Simulation summary

Within LAK on r2SCAN geometries, an O atom (bonded to 4 Zn; 2.85 Å from the defect) at an O vacancy holding one H (charge -1; as H on metal; the missing O was bonded to 1 Ga and 2 Zn; nearest metals Zn at 1.9 Å, Ga at 2.0 Å, Zn at 2.1 Å, Ga at 2.6 Å and Zn at 2.9 Å) in amorphous InGaZnO4 (remark: such values missed their lab check; a learned potential made the glass; metals trap two of the electrons, and in HSE06 such forms are almost never as stable as charge +1; includes a lasting rearrangement of the glass) is found to have a ¹⁷O quadrupolar coupling constant C_Q of -1.75 MHz.